Computed values

Formula  Symmetry  System  Method  Theoretical energy band gap [eV]
monoclinic Hg<sub>3</sub>Se<sub>2</sub>Te  Cc, monoclinic  -  r2SCAN+D4+SOC  0.0
La8AgCu2  C2/m  (110) surface, 14.8 Å film  HISS  0.0